DFT results

With optB88-vdW, we obtain for Cu$_{3}$Pt [P2/m] a near-Fermi-level density of states (DOS, window half-width ≈ 0.2 eV) of 0.377 states/eV per atom and an average band velocity magnitude at E$_{F}$ of 6.570 10⁵ m/s.
Calculations on BiFeS3 [R3m] (at 2 GPa) with PBEsol yield a near-Fermi-level density of states (DOS, window half-width ≈ 0.2 eV) of 0.684 states/eV per atom, a spin polarization near the Fermi level of -50.99 % and a largest local spin magnetic moment μ$_{spin}$ of 2.147 Bohr magnetons.
With PBEsol, we obtain for NiSb$_{2}$Tl [P$\bar{4}$m2] a near-Fermi-level density of states (DOS, window half-width ≈ 0.2 eV) of 0.420 states/eV per atom and an average band velocity magnitude at E$_{F}$ of 4.606 10⁵ m/s.
With PBEsol+D4, we obtain for Au$_{2}$ClP [R3m] a near-Fermi-level density of states (DOS, window half-width ≈ 0.2 eV) of 0.294 states/eV per atom and an average band velocity magnitude at E$_{F}$ of 5.676 10⁵ m/s.
Calculations on LaCu2 [P6/mmm] with PBEsol yield a near-Fermi-level density of states (DOS, window half-width ≈ 0.2 eV) of 0.606 states/eV per atom, an average band velocity magnitude at E$_{F}$ of 5.443 10⁵ m/s, a direction-averaged ω$_{p}$ of 5.239 eV, a Drude plasma frequency for light polarized in the basal plane of 5.656 eV, a Drude plasma energy ħω_p along the c axis of 4.284 eV and an orientation-averaged ρλ product of 11.01 10⁻¹⁶ Ω m².
Calculations on Al$_{2}$Ba [Fd$\bar{3}$m] with r2SCAN+SOC yield a near-Fermi-level density of states (DOS, window half-width ≈ 0.2 eV) of 0.519 states/eV per atom.
Calculations on BF$_{4}$InTe [F$\bar{4}$3m] (same cell size and shape as InBSeF$_{4}$) with PBEsol yield a near-Fermi-level density of states (DOS, window half-width ≈ 0.2 eV) of 0.053 states/eV per atom.
Calculations on a 2D sheet of TaTe$_{4}$W (ε$_{biax}$ = +2% in plane) with revPBE yield a near-Fermi-level density of states (DOS, window half-width ≈ 0.2 eV) of 0.623 states/eV per atom.
Calculations on Mo$_{3}$N$_{4}$W [P$\bar{3}$m1] (ε$_{biax}$ = +2% in the (0001) plane, all other strains zero) with PBEsol yield a near-Fermi-level density of states (DOS, window half-width ≈ 0.2 eV) of 0.389 states/eV per atom, an E$_{strained}$ − E$_{unstrained}$ of 21.70 meV per atom and an average in-plane stress (tensile positive) of 16.31 GPa.
Calculations on CuO [P4$_{2}$/mnm] with r2SCAN yield a near-Fermi-level density of states (DOS, window half-width ≈ 0.2 eV) of 0.989 states/eV per atom.
With LDA, we obtain for B$_{3}$N$_{4}$Sb [P$\bar{6}$m2] (same cell size and shape as AlB$_{3}$N$_{4}$) a near-Fermi-level density of states (DOS, window half-width ≈ 0.2 eV) of 0.210 states/eV per atom.
Calculations on AgCuInPd [P3m1] with optB86b-vdW yield a near-Fermi-level density of states (DOS, window half-width ≈ 0.2 eV) of 0.334 states/eV per atom and an average band velocity magnitude at E$_{F}$ of 8.473 10⁵ m/s.
With PBE, we obtain for SrGa2Al2 [Imm2] a near-Fermi-level density of states (DOS, window half-width ≈ 0.2 eV) of 0.227 states/eV per atom.
With rSCAN, we obtain for B2 RhAl [Pm-3m] (at 5 GPa) a near-Fermi-level density of states (DOS, window half-width ≈ 0.2 eV) of 0.243 states/eV per atom and an average band velocity magnitude at E$_{F}$ of 6.199 10⁵ m/s.
With PBEsol, we obtain for BiCaEu [I4/mmm] (remark: doubtful) a near-Fermi-level density of states (DOS, window half-width ≈ 0.2 eV) of 0.732 states/eV per atom and a spin polarization near the Fermi level of 50.58 %.
With PBEsol, we obtain for Fe$_{3}$Mn$_{3}$Sn$_{2}$ [P$\bar{6}$m2] a near-Fermi-level density of states (DOS, window half-width ≈ 0.2 eV) of 0.786 states/eV per atom, a spin polarization near the Fermi level of 26.83 % and a largest local spin magnetic moment μ$_{spin}$ of 1.867 Bohr magnetons.
Calculations on CCrN$_{2}$W$_{2}$ [Amm2] with r2SCAN yield a near-Fermi-level density of states (DOS, window half-width ≈ 0.2 eV) of 0.426 states/eV per atom.
Calculations on CsCl-type AgLi with PBEsol yield a near-Fermi-level density of states (DOS, window half-width ≈ 0.2 eV) of 0.291 states/eV per atom, a VRH shear modulus G of 18.60 GPa, a polycrystalline Young's modulus (Hill) of 50.00 GPa, a single-crystal elastic constant C11 of 61.26 GPa, a single-crystal elastic constant C12 of 49.57 GPa and a single-crystal elastic constant C44 of 38.27 GPa.
Calculations on hcp La ((0001) plane strained biaxially by +1%) with r2SCAN yield a near-Fermi-level density of states (DOS, window half-width ≈ 0.2 eV) of 1.457 states/eV per atom and an average band velocity magnitude at E$_{F}$ of 4.461 10⁵ m/s.
With PBEsol, we obtain for InGa [R-3m] (remark: doubtful) a near-Fermi-level density of states (DOS, window half-width ≈ 0.2 eV) of 0.364 states/eV per atom.
With PBE, we obtain for AuGaSTe [R3m] a near-Fermi-level density of states (DOS, window half-width ≈ 0.2 eV) of 0.135 states/eV per atom.
With LDA, we obtain for a sheet of VS2 a near-Fermi-level density of states (DOS, window half-width ≈ 0.2 eV) of 0.769 states/eV per atom.
With revTPSS, we obtain for MoN$_{2}$V [P$\bar{3}$m1] ((0001) plane strained biaxially by +2.4%) a near-Fermi-level density of states (DOS, window half-width ≈ 0.2 eV) of 0.490 states/eV per atom and an average band velocity magnitude at E$_{F}$ of 4.670 10⁵ m/s.
With PBE, we obtain for VHI [P63/mmc] (at 2 GPa) a near-Fermi-level density of states (DOS, window half-width ≈ 0.2 eV) of 1.181 states/eV per atom, a spin polarization near the Fermi level of 100 % and a largest local spin magnetic moment μ$_{spin}$ of 2.447 Bohr magnetons.
With PBEsol, we obtain for NTi a near-Fermi-level density of states (DOS, window half-width ≈ 0.2 eV) of 0.403 states/eV per atom and an average band velocity magnitude at E$_{F}$ of 7.319 10⁵ m/s.
Calculations on FeNi$_{2}$Pt [C2/m] with optB86b-vdW yield a near-Fermi-level density of states (DOS, window half-width ≈ 0.2 eV) of 1.308 states/eV per atom, an average band velocity magnitude at E$_{F}$ of 2.356 10⁵ m/s, a spin polarization near the Fermi level of -71.75 % and a largest local spin magnetic moment μ$_{spin}$ of 2.771 Bohr magnetons.
With optB88-vdW, we obtain for Cu$_{2}$IrN$_{6}$Re [R$\bar{3}$] (under 4 GPa) a near-Fermi-level density of states (DOS, window half-width ≈ 0.2 eV) of 0.596 states/eV per atom.
With r2SCAN, we obtain for Pb2ZnSn2Te5 [P4mm] (remark: doubtful) a near-Fermi-level density of states (DOS, window half-width ≈ 0.2 eV) of 0.250 states/eV per atom.
With PBEsol, we obtain for B$_{4}$FeNiW$_{4}$ [C2/m] a near-Fermi-level density of states (DOS, window half-width ≈ 0.2 eV) of 0.385 states/eV per atom.
Calculations on merenskyite (PdTe$_{2}$) ((0001) plane strained biaxially by -2%) with PBE yield a near-Fermi-level density of states (DOS, window half-width ≈ 0.2 eV) of 0.510 states/eV per atom and an average in-plane stress (tensile positive) of -2.296 GPa.
With PBE, we obtain for a sheet of GaSbSe3 (+3% biaxial strain in its plane) (remark: doubtful) a near-Fermi-level density of states (DOS, window half-width ≈ 0.2 eV) of 0.252 states/eV per atom.
Calculations on Ni$_{2}$Pt [P$\bar{3}$m1] with LDA yield a near-Fermi-level density of states (DOS, window half-width ≈ 0.2 eV) of 1.650 states/eV per atom, an average band velocity magnitude at E$_{F}$ of 2.790 10⁵ m/s, a spin polarization near the Fermi level of -72.15 % and a largest local spin magnetic moment μ$_{spin}$ of 0.726 Bohr magnetons.